{"compound": "Co₅Ag₆Au", "space_group": "#156", "method": "PET-OMat-S (machine-learned potential)", "elastic constant C44 [GPa]": 22.59, "Poisson's ratio (Hill average)": 0.372, "longitudinal speed of sound in a polycrystal [km/s]": 3.939, "transverse speed of sound in a polycrystal [km/s]": 1.779, "elastic Debye temperature [K]": 241.7}
{"compound": "bcc Cr", "method": "r²SCAN", "elastic constant C44 [GPa]": 99.32, "Poisson's ratio (Hill average)": 0.298, "longitudinal speed of sound in a polycrystal [km/s]": 7.745, "transverse speed of sound in a polycrystal [km/s]": 4.153, "elastic Debye temperature [K]": 616.9, "experiment": "C44 100.8 GPa (bcc, single crystal, 298 K, adiabatic), Poisson's ratio 0.2134 (298 K, quasi-isotropic), longitudinal speed of sound 6850 m/s (A2 (bcc), 323 K), transverse speed of sound 3980 m/s (A2 (bcc), 323 K), Debye temperature 630 K (low-temperature value)"}
{"compound": "Al3As2Sb", "space_group": "P3m1", "method": "SevenNet-l3i5 (machine-learned potential)", "elastic constant C44 [GPa]": 24.17, "Poisson's ratio (Hill average)": 0.301, "Vickers hardness (empirical estimate) [GPa]": 4.026, "longitudinal speed of sound in a polycrystal [km/s]": 4.986, "transverse speed of sound in a polycrystal [km/s]": 2.660, "elastic Debye temperature [K]": 299.1}
{"compound": "cadmoselite (CdSe)", "method": "SevenNet-l3i5+D3(BJ) (machine-learned potential)", "elastic constant C44 [GPa]": 10.20, "Poisson's ratio (Hill average)": 0.389, "longitudinal speed of sound in a polycrystal [km/s]": 3.432, "transverse speed of sound in a polycrystal [km/s]": 1.461, "elastic Debye temperature [K]": 160.4, "experiment": "C44 13.4 GPa (hexagonal, single crystal, 298 K), Poisson's ratio 0.37, longitudinal speed of sound 3.86 km/s (single crystal, 300 K, piezoelectrically active mode), transverse speed of sound 1540 m/s (hexagonal, class 6mm, piezoelectrically stiffened shear mode v4D), Debye temperature 180 K"}